1. ordered Mg$_{0.5}$Zn$_{0.5}$Se (space group P$\bar{4}$m2), strontium replacing magnesium (SrMg), ordered structure, atoms exchanged with the bulk elements: rev-vdW-DF2 with HSE06 band edges (remark: not converged with the cell's size; not checked against measurements) defect formation energy at mid-gap -0.11 eV, most stable charge state with the Fermi level at midgap 0.00 e
2. galena (PbS) (space group Fm-3m), Sb on S's site, with the pure elements as reservoirs: r2SCAN+rVV10 with HSE06 band edges (remark: not checked against measurements) defect formation energy at mid-gap 1.97 eV, most stable charge state with the Fermi level at midgap -1 e